First-principles data

lithium fluoride (LiF) (space group Fm-3m, #225), (001) surface plane, slab thickness = 9.8 Å; PBE (remark: doubtful: it includes the strain energy of another functional's geometry); surface energy: 0.17 J m-2 [experiment: LiF (Fm-3m): surface energy 0.34 J/m² (single crystal)]
MnP-type palladium monogermanide, substitutional Si on the Ge site, 12.5% Si substitution; r2SCAN; average DOS within approximately ±0.4 eV of the Fermi level: 0.269 states/eV per atom
NbMoCN (space group P3m1, #156), substitutional W on the Nb site, 1 of 9 replaced; PBEsol (remark: doubtful: it includes the strain energy of another functional's geometry); substitutional energy: 0.59 eV
Nb2W2Mo (space group C2/m, #12), (100) surface plane, slab thickness = 6.5 Å; LDA; workfunction: 3.81 eV